With SOGGA11, we obtain for rhombohedral Ge$_6$SiC (R3m) an electronic density of states near the Fermi level (within about 0.4 eV) of 0.119 states/eV per atom. Calculations on tetragonal Sr$_2$MnCu$_3$As$_4$ (P$\bar{4}$m2) with HSE (remark: not the ground state) yield an electronic density of states near the Fermi level (within about 0.4 eV) of 0.133 states/eV per atom, a spin polarisation near the Fermi level of 21.86 % and a largest single-site spin moment (m$_{max}$) of 4.448 Bohr magnetons. With r²SCAN+SOC, we obtain for a neutral Hf vacancy (8-fold site) in Hf2CoCu3Al2 (P3m1) (32-atom cell) an electronic density of states near the Fermi level (within about 0.4 eV) of 0.507 states/eV per atom. With optB88-vdW, we obtain for Zr substituting for Ti in TiNi2ZnAl4 (I4/mmm) (1 in 4) an electronic density of states near the Fermi level (within about 0.4 eV) of 0.422 states/eV per atom. Calculations on a C atom occupying a P lattice site ($\mathrm{C_{P}}$) in cubic BaIrP (P2$_1$3) (1/16 substitution) with r²SCAN+SOC yield an electronic density of states near the Fermi level (within about 0.4 eV) of 0.349 states/eV per atom. Calculations on a N atom occupying a S lattice site ($\mathrm{N_{S}}$) (5-fold site) in orthorhombic Mn$_2$SnS$_4$ (Cmmm) (1/16 substitution) with GGA-PBEsol yield an electronic density of states near the Fermi level (within about 0.4 eV) of 0.313 states/eV per atom, a total spin moment m$_s$ of the cell of 0.006 Bohr magnetons and a largest single-site spin moment (m$_{max}$) of 4.042 Bohr magnetons. With r²SCAN+SOC, we obtain for a neutral Mg vacancy ($\mathrm{V_{Mg}}$) (10-fold site) in triclinic Mg$_{10}$LaPd$_2$ (P$\bar{1}$) (26-atom supercell) an electronic density of states near the Fermi level (within about 0.4 eV) of 0.518 states/eV per atom. With GGA-PBEsol, we obtain for a Si atom occupying a Ga lattice site ($\mathrm{Si_{Ga}}$) in hexagonal Ti$_2$GaN (P6$_3$/mmc) (1/8 substitution) an electronic density of states near the Fermi level (within about 0.4 eV) of 0.429 states/eV per atom. With OFR2, we obtain for an Ag atom occupying a Pt lattice site ($\mathrm{Ag_{Pt}}$) in hexagonal Pt$_3$In$_2$ (P6$_3$/mmc) (1/24 substitution) an electronic density of states near the Fermi level (within about 0.4 eV) of 0.230 states/eV per atom. Calculations on a Na atom occupying a Si lattice site ($\mathrm{Na_{Si}}$) in AlB2-type YSi$_2$ (4.17% Na substitution) with GGA-PBEsol yield an electronic density of states near the Fermi level (within about 0.4 eV) of 0.466 states/eV per atom. Calculations on a neutral Sc vacancy ($\mathrm{V_{Sc}}$) in tetragonal Sc$_2$ZrPd (P4/mmm) (32-atom supercell) with HSE yield an electronic density of states near the Fermi level (within about 0.4 eV) of 0.746 states/eV per atom. With HSE, we obtain for a neutral Ni-on-Sb antisite (5-fold site) in Ni3Sn2Sb2 (P1) (35-atom cell) an electronic density of states near the Fermi level (within about 0.4 eV) of 0.318 states/eV per atom. Calculations on a neutral Ti vacancy ($\mathrm{V_{Ti}}$) in tetragonal HfTiCu$_2$Ge$_4$ (P4mm) (32-atom supercell) with HSE yield an electronic density of states near the Fermi level (within about 0.4 eV) of 0.328 states/eV per atom. Calculations on a Cu atom occupying an Ir lattice site ($\mathrm{Cu_{Ir}}$) (site 4 of 4) in triclinic VIr$_8$Ni$_2$ (P$\bar{1}$) (1/24 substitution) with r²SCAN yield an electronic density of states near the Fermi level (within about 0.4 eV) of 0.942 states/eV per atom. With r²SCAN, we obtain for a neutral Ge vacancy ($\mathrm{V_{Ge}}$) in tetragonal LaPdZnGe$_2$ (I$\bar{4}$m2) (25-atom supercell) an electronic density of states near the Fermi level (within about 0.4 eV) of 0.367 states/eV per atom. Calculations on a Sb atom occupying a Si lattice site ($\mathrm{Sb_{Si}}$) (next to 4 Ni, 2 Rh and 4 Si) in tetragonal RhNiSi$_2$ (P4mm) (1/16 substitution) with r²SCAN+rVV10 yield an electronic density of states near the Fermi level (within about 0.4 eV) of 0.311 states/eV per atom. With HSE, we obtain for a Pt atom occupying a Ru lattice site ($\mathrm{Pt_{Ru}}$) in tetragonal MgRuFeP$_2$ (I$\bar{4}$m2) (1/5 substitution) an electronic density of states near the Fermi level (within about 0.4 eV) of 0.258 states/eV per atom. With HSE, we obtain for neutral antisite Co on the Cr sublattice ($\mathrm{Co_{Cr}}$) in tetragonal V$_4$CrCo (P4/mmm) (24-atom supercell) an electronic density of states near the Fermi level (within about 0.4 eV) of 0.689 states/eV per atom. Calculations on an Al atom occupying a Pt lattice site ($\mathrm{Al_{Pt}}$) in cubic VPt$_3$ (Pm$\bar{3}$m) (1/24 substitution) with GGA-PBEsol yield an electronic density of states near the Fermi level (within about 0.4 eV) of 0.966 states/eV per atom, a spin polarisation near the Fermi level of 71.40 %, a total spin moment m$_s$ of the cell of 11.99 Bohr magnetons and a largest single-site spin moment (m$_{max}$) of 1.577 Bohr magnetons. With r²SCAN, we obtain for a Rh atom occupying a Co lattice site ($\mathrm{Rh_{Co}}$) in tetragonal CaCoSi (P4/nmm) (1/8 substitution) an electronic density of states near the Fermi level (within about 0.4 eV) of 0.530 states/eV per atom. Calculations on a Ni atom occupying a Pt lattice site ($\mathrm{Ni_{Pt}}$) in orthorhombic La$_2$PtAuZn$_4$ (Amm2) (1/4 substitution) with MS-PBEl yield an electronic density of states near the Fermi level (within about 0.4 eV) of 0.546 states/eV per atom. Calculations on neutral antisite Sb on the Zr sublattice ($\mathrm{Sb_{Zr}}$) (5-fold site) in hexagonal Zr$_5$Sb$_3$ (P6$_3$/mcm) (48-atom supercell) with HSEsol yield an electronic density of states near the Fermi level (within about 0.4 eV) of 0.548 states/eV per atom. Calculations on Hf substituting for Nb in NbW6Mo (Cmmm) (1 in 4) with r²SCAN yield an electronic density of states near the Fermi level (within about 0.4 eV) of 0.392 states/eV per atom. With HSE, we obtain for monoclinic Sc$_8$Ag$_3$AuHg$_2$Al$_2$ (Cm) an electronic density of states near the Fermi level (within about 0.4 eV) of 0.523 states/eV per atom and an energy of mixing ΔE$_{mix}$ (reference states: Sc$_4$Ag$_2$HgAl and Sc$_4$Au$_2$HgAl, both in space group R$\bar{3}$m) of -1.724 meV/atom.